Computed values

With LAK on r2SCAN geometries, we obtain for an O atom (bonded to 1 In, 1 Ga and 1 Zn; 3.76 Å from the defect) at an O vacancy (charge +2; the missing O was bonded to 1 In and 2 Zn; nearest metals Zn at 2.6 Å, Zn at 2.7 Å, In at 3.1 Å, Zn at 3.5 Å and Ga at 3.6 Å) in non-crystalline InGaZnO$_{4}$ formed by cooling at 270 kelvin per picosecond (remark: such values missed their lab check; a learned potential made the glass; includes a lasting rearrangement of the glass) a ¹⁷O NMR quadrupolar coupling parameter C_Q of 3.42 MHz.

With HSE06 on r2SCAN geometries, we obtain for vacancy-mediated Ag diffusion in trigonal ditantalum carbide (space group #164) (substituting for Ta, as a complex with a vacant Ta site) (remark: not checked against measurements; a hybrid on so coarse a k-mesh is unreliable in a metal; activation energies built on it missed their lab check) an in-plane migration barrier, (001) plane of 3.88 eV.